Computed values

* Na6MnTe4 (11-20) (P6_3mc, No. 186), terminated by Na (out of NaTe) over Te (out of NaTe) and Na, from the bulk band edges: r2SCAN+rVV10 electron affinity 1.5 eV
* Y5GaS9 (010) (P-1, No. 2), terminated by Y over Ga, from the bulk band edges: HSE06 electron affinity 2.4 eV